Calculated properties

Q: What does B2GP-PLYP-D3(BJ)//ωB97X-D3(BJ) give for gaseous ZrCp(OH) (name: (cyclopentadienyl)(hydroxo)zirconium) (remark: the singlet is spin-contaminated, so the true gap is probably about twice this)?
A: The ΔE_elec(singlet − triplet) is 0.14 eV.

Task: estimate the PBE0-D3(BJ)//ωB97X-D3(BJ) result for gaseous TaI2⁺ (triplet, cation of: tantalum diiodide) (remark: the singlet is spin-contaminated, so the true gap is probably about twice this).
Answer: ΔE_elec(singlet − triplet) 0.22 eV